Computed values

Task: estimate the r²SCAN result for Li substituting for Ag (site 1 of 4) in AgAl (space group P3m1) (1 in 16).
Answer: DOS within ~0.4 eV of E_F 0.309 states/eV per atom

Task: estimate the GGA-PBE result for B20 nickel monosilicide (001) (space group No. 198) (thickness t = 9.0 Å).
Answer: DOS within ~0.2 eV of E_F 0.338 states/eV per atom